First-principles data

At the PBEsol level, intergranular diffusion of H along the Σ13 (510)[001] symmetric tilt grain boundary of bcc Mo (remark: the same calculation in r2SCAN missed its lab check) shows an energy of substitutional H relative to the lowest-energy H configuration there of 1.35 eV and a ΔE(H_i) relative to the most stable H state there of 0.00 eV.